Calculated properties

With GGA-PBEsol, we obtain for rhombohedral PbCdBr₆ in R3̄ a lowest optical phonon at the zone centre (negative if imaginary) of 20.92 cm⁻¹.
With MACE-MPA-0 (machine-learned potential), we obtain for orthorhombic CaO₃ in Aea2 a lowest optical phonon at the zone centre (negative if imaginary) of 124.5 cm⁻¹.
With GGA-PBEsol, we obtain for rhombohedral ordered Mg₀.₅Cd₀.₅S₀.₅Te₀.₅ in R3m a lowest optical phonon at the zone centre (negative if imaginary) of 49.31 cm⁻¹, a mean lattice thermal conductivity at 300 K of 6.298 W/(m K), a lattice thermal conductivity across the c axis at 300 K of 7.298 W/(m K) and a mean lattice thermal conductivity at 300 K with a single isotope of each element of 6.456 W/(m K).
With PET-MAD-S 1.6 (machine-learned potential), we obtain for monoclinic ordered Au₂Sn₀.₅Si₀.₅Bi₂ in Pm ((001) plane strained biaxially by -0.75%) a lowest optical phonon at the zone centre (negative if imaginary) of 15.66 cm⁻¹.